{"compound": "W₄Fe", "space_group": "I4/m", "method": "r²SCAN+rVV10", "calculated band gap [eV]": 0.00}
{"compound": "Am4AsP3", "space_group": "Pm-3m", "method": "HSE", "calculated band gap [eV]": 0.00}
{"compound": "Pd₂InPb₃", "space_group": "Fmm2", "method": "HSE", "calculated band gap [eV]": 0.00}
{"compound": "Au₃TaTe₄", "space_group": "P-42m", "system": "-1% isotropic strain within the (001) plane", "method": "optB88-vdW", "calculated band gap [eV]": 0.00}